Computed values

DFT (r2SCAN) run on Cu3FrS2 (P-3m1), neutral S on the Cu site (SCu), 36-atom simulation cell (remark: doubtful) finished: net spin magnetization integrated over the cell = 0.484 μB, highest spin magnetic moment among all atomic sites = 0.073 μB
DFT-PBEsol run on Sr2Mn2OSe2F2 (I4/mmm), P substituting for Se, 1 in 8 (remark: doubtful) finished: net spin magnetization integrated over the cell = 0.033 μB, highest spin magnetic moment among all atomic sites = 3.694 μB
DFT-PBEsol run on H2Cu3O2F4 (P2_1/c), N incorporated on the O sublattice (NO), 1 in every 8 substituted (remark: not the ground state) finished: net spin magnetization integrated over the cell = 9 μB, highest spin magnetic moment among all atomic sites = 0.695 μB
r2SCAN+D4 run on MgCu2SiS4 (Pmn21), Ga substituting for Mg, 1 in 4 finished: net spin magnetization integrated over the cell = 1 μB, highest spin magnetic moment among all atomic sites = 0.246 μB
DFT (LDA) run on Zn3Mo2O9 (P21/m), V substituting for Mo (site 1 of 2), 1 in 4 (remark: doubtful) finished: net spin magnetization integrated over the cell = 0.002 μB, highest spin magnetic moment among all atomic sites = 0.000 μB
HSE12s run on RuTaBa2O6 (Fm-3m), In incorporated on the Ta sublattice (InTa), 1 in every 4 substituted finished: net spin magnetization integrated over the cell = 6 μB, highest spin magnetic moment among all atomic sites = 1.301 μB
DFT-PBEsol run on AlSc4YN6 (P3m1), neutral vacancy on the Y sublattice (VY), 48-atom simulation cell finished: net spin magnetization integrated over the cell = 0.993 μB, highest spin magnetic moment among all atomic sites = 0.139 μB
MS0 run on chalcopyrite CdSiAs2 (I-42d), Nb incorporated on the Cd sublattice (NbCd), 1 in every 10 substituted finished: net spin magnetization integrated over the cell = 1 μB, highest spin magnetic moment among all atomic sites = 0.658 μB
HSE12 run on Hf3Zr4VN8 (R-3m), neutral N vacancy (next to 3 Hf and 3 Zr), 32-atom cell finished: net spin magnetization integrated over the cell = 3.81 μB, highest spin magnetic moment among all atomic sites = 2.185 μB
DFT (r2SCAN) run on ZrS2I2, As incorporated on the S sublattice (AsS) (site 2 of 2) in a sheet, 1 in every 12 substituted finished: net spin magnetization integrated over the cell = 1 μB, highest spin magnetic moment among all atomic sites = 0.185 μB
DFT-PBEsol run on Ba3MgFe2O9 (P-3m1), neutral Fe vacancy, 30-atom cell finished: net spin magnetization integrated over the cell = 2 μB, highest spin magnetic moment among all atomic sites = 2.096 μB
DFT (r2SCAN) run on RbVP2S7 (C2), Sb substituting for S (site 2 of 4), 1 in 28 finished: net spin magnetization integrated over the cell = 7 μB, highest spin magnetic moment among all atomic sites = 1.812 μB
vdW-DF2 run on Zn2KRb3Ge2 (Pm), neutral vacancy on the Ge sublattice (VGe) (site 2 of 2), 32-atom simulation cell finished: net spin magnetization integrated over the cell = 0.093 μB, highest spin magnetic moment among all atomic sites = 0.003 μB
optPBE-vdW run on Ga2Se2Te (I41md), Pb substituting for Ga, 1 in 12 finished: net spin magnetization integrated over the cell = 1 μB, highest spin magnetic moment among all atomic sites = 0.231 μB
DFT (r2SCAN) run on MgAl2O4 (Cmcm), As substituting for O (next to 4 Al), 1 in 40 finished: net spin magnetization integrated over the cell = 1 μB, highest spin magnetic moment among all atomic sites = 0.378 μB
SCAN run on YKSiS4 (P2_1), Bi incorporated on the Si sublattice (BiSi), 1 in every 4 substituted finished: net spin magnetization integrated over the cell = 1 μB, highest spin magnetic moment among all atomic sites = 0.256 μB
DFT-PBEsol run on wolframite-type MgMoO4 (P2/c), P substituting for O (next to 1 Mg and 2 Mo), 12.5% P finished: net spin magnetization integrated over the cell = 1 μB, highest spin magnetic moment among all atomic sites = 0.473 μB
DFT (LDA) run on palmierite-type Nb2Ba3O8 (R-3m), Br incorporated on the O sublattice (BrO) (2-fold site), 1 in every 16 substituted finished: net spin magnetization integrated over the cell = 1 μB, highest spin magnetic moment among all atomic sites = 0.610 μB
DFT-PBEsol run on NbScMg2O6 (R3), Hf incorporated on the Nb sublattice (HfNb), 1 in every 4 substituted finished: net spin magnetization integrated over the cell = 1 μB, highest spin magnetic moment among all atomic sites = 0.145 μB
DFT (r2SCAN) run on CaF2 (Pnma), neutral interstitial H atom (H_i), 24-atom simulation cell finished: net spin magnetization integrated over the cell = 1 μB, highest spin magnetic moment among all atomic sites = 0.606 μB
TASK run on GaAgP2Se6 (P-31c), Cd incorporated on the Ga sublattice (CdGa), 1 in every 4 substituted finished: net spin magnetization integrated over the cell = 0.959 μB, highest spin magnetic moment among all atomic sites = 0.154 μB
DFT (r2SCAN) run on wolframite NbInO4, Ni incorporated on the In sublattice (NiIn), 1 in every 4 substituted finished: net spin magnetization integrated over the cell = 3 μB, highest spin magnetic moment among all atomic sites = 1.991 μB
BLYP+D3 run on CdSnZnO3 (P21/m), Cu substituting for Zn, 1 in 4 finished: net spin magnetization integrated over the cell = 1 μB, highest spin magnetic moment among all atomic sites = 0.493 μB
DFT (r2SCAN) run on orthorhombic SnMgN2, vanadium incorporated on the Sn sublattice, 1 in every 8 substituted finished: net spin magnetization integrated over the cell = 0.926 μB, highest spin magnetic moment among all atomic sites = 0.737 μB